Calculated properties

When a shorted capacitor of tetragonal (P4mm) PbZr0.5Ti0.5O3 (001) between Cu(001) electrodes (16 cation planes thick, ending in (Zr,Ti)O2 below and PbO above, ordered alloy, fcc Cu strained to fit the film, single domain, polarized away from the top interface, planes counted from the interface that the polarization points away from) is calculated with r2SCAN+rVV10 (remark: not checked against measurements; an interface reacted), the mean cation Bader charge in cation plane 7 is 1.40 e, the mean cation Bader charge in cation plane 8 is 2.46 e, the mean cation Bader charge in cation plane 9 is 1.40 e, the mean cation Bader charge in cation plane 10 is 2.46 e, the mean cation Bader charge in cation plane 11 is 1.40 e and the mean cation Bader charge in cation plane 12 is 2.46 e.